Calculated properties

r2SCAN with semicore states predicts that a Zn atom (bonded to 4 O at 1.92 to 2.12 Å) in amorphous Ga-Zn oxide (Ga:Zn = 1:5) (defect-free, quenched sample 6) (remark: such values missed their lab check; a learned potential made the glass) has a zinc-67 quadrupolar coupling C_Q of 26.9 MHz.